{"compound": "Si(111), with one H on each top Si atom", "system": "etch step (*Si)SiHCl2 + HF(g) + H2O(g) → *SiH + H2O(g) + SiHCl2F(g) (HF breaking the last Si-Si back bond, with H2O as the proton's relay), 1.15 nm² cell", "method": "r2SCAN+rVV10", "remark": "its k-points omit Γ, so the gap may be too wide", "E_LUMO of the reacted slab (E_vac = 0, any gas product removed) [eV]": -3.62}